Computed values

Formula, Space group, Case, Theory, Result
CaReF6, "R-3, rhombohedral", -2% biaxial strain in the (11-20) plane, PET-OMat-S (machine-learned potential), elastic strain energy 1.740 meV per atom; average in-plane stress (tensile positive) -0.661 GPa
Zr2V3Ir, "R-3m, rhombohedral", -, optB88-vdW, volume per atom 16.5 Å^3/atom